DFT results

- zinc cluster (n = 2) on a bare TiN(111) substrate with an titanium-terminated surface, without surface reaction: RPBE (remark: the same calculation in r2SCAN+rVV10 missed its lab check; the program warned about an electronic state; the slab's magnetism may be an artefact) energy of the heaped or upright form less the flat-lying form 0.97 eV
- 6-atom rhenium nucleus on the graphene surface, without surface reaction: r²SCAN+rVV10 (remark: this method missed its lab check) energy of the heaped or upright form less the flat-lying form -3.97 eV
- a 5-atom Ni cluster on monolayer h-BN, unreacted with the surface: rev-vdW-DF2 (remark: the same calculation in r2SCAN+rVV10 missed its lab check) energy of the heaped or upright form less the flat-lying form -1.64 eV
- 5-atom aluminum cluster adsorbed on the hydrogen-passivated 4H-SiC(0001) surface (one H per outermost Si), without surface reaction: rev-vdW-DF2 (remark: the same calculation in r2SCAN+rVV10 missed its lab check; a larger cell may hold a lower, longer shape; rests on an intact structure that is metastable against reacting with the surface) energy of the heaped or upright form less the flat-lying form -0.10 eV
- a 4-atom Ru cluster on a free monolayer of MoS2, with one top S in 16 missing, unreacted with the surface: PBEsol (remark: the same calculation in r2SCAN+rVV10 missed its lab check; rests on an intact structure that is metastable against reacting with the surface) energy of the heaped or upright form less the flat-lying form -0.10 eV
- supported In_4 cluster on bare MgO(100), without surface reaction: HSE06+D3(BJ)//r²SCAN+rVV10 (remark: the same calculation in r2SCAN+rVV10 missed its lab check) energy of the heaped or upright form less the flat-lying form 1.14 eV
- supported Al_6 cluster on hydroxylated α-Al₂O₃(0001) at a bridging-OH density of 15.3 nm⁻², without surface reaction: PBEsol (remark: the same calculation in r2SCAN+rVV10 missed its lab check; rests on an intact structure that is metastable against reacting with the surface; the flat form isn't level) energy of the heaped or upright form less the flat-lying form -1.53 eV
- 3-atom molybdenum nucleus on α-cristobalite SiO₂(101) bearing 4.9 single (non-geminal) silanols per nm², without surface reaction: rev-vdW-DF2 (remark: the same calculation in r2SCAN+rVV10 missed its lab check; rests on an intact structure that is metastable against reacting with the surface; the flat form isn't level) energy of the heaped or upright form less the flat-lying form 0.21 eV
- adsorbed Zn cluster of size n = 5 on W(110), without surface reaction: PBEsol (remark: the same calculation in r2SCAN+rVV10 missed its lab check) energy of the heaped or upright form less the flat-lying form 0.97 eV
- a 5-atom Ni cluster on bare β-Si3N4(0001), unreacted with the surface: rev-vdW-DF2 (remark: the same calculation in r2SCAN+rVV10 missed its lab check; the surface is metastable, as it has a lower form) energy of the heaped or upright form less the flat-lying form 0.60 eV
- adsorbed bismuth cluster of 3 atoms on clean distorted cubic TaN(100), without surface reaction: RPBE (remark: the same calculation in r2SCAN+rVV10 missed its lab check; a soft, vacancy-free slab, unlike the real crystal) energy of the heaped or upright form less the flat-lying form 1.51 eV
- a 6-atom Ir cluster on Rh(111), unreacted with the surface: PBEsol (remark: the same calculation in r2SCAN+rVV10 missed its lab check; a larger cell may hold a lower, longer shape) energy of the heaped or upright form less the flat-lying form 1.11 eV
- adsorbed Ru cluster of size n = 5 on Mo(110), without surface reaction: r²SCAN+rVV10 (remark: this method missed its lab check) energy of the heaped or upright form less the flat-lying form 1.95 eV
- Cu5 adsorbed on single-layer 1T-SnS₂, without surface reaction: PBEsol (remark: the same calculation in r2SCAN+rVV10 missed its lab check; rests on an intact structure that is metastable against reacting with the surface; the flat form may be barely stable, or a saddle; the flat form isn't level) energy of the heaped or upright form less the flat-lying form -0.42 eV
- Ti_5 on bare Si(100)-p(2×2) featuring buckled surface dimers, no passivation, without surface reaction: rev-vdW-DF2 (remark: the same calculation in r2SCAN+rVV10 missed its lab check; an atom lies within the surface; a larger cell may hold a lower, longer shape; rests on an intact structure that is metastable against reacting with the surface; the flat form isn't level) energy of the heaped or upright form less the flat-lying form 0.85 eV
- supported Cu_3 cluster on bare TaC(100), without surface reaction: RPBE (remark: the same calculation in r2SCAN+rVV10 missed its lab check) energy of the heaped or upright form less the flat-lying form 0.26 eV